| Compound | Symmetry | Theory | Remark | Mixing enthalpy with respect to Fm-3m Ba2LaPO6 and Fm-3m Pb2LaPO6 [meV per atom] |
|---|---|---|---|---|
| BaPbLaPO6 | F-43m | revPBE | doubtful: the cell and its end members may not have kept one structure | -2.232 |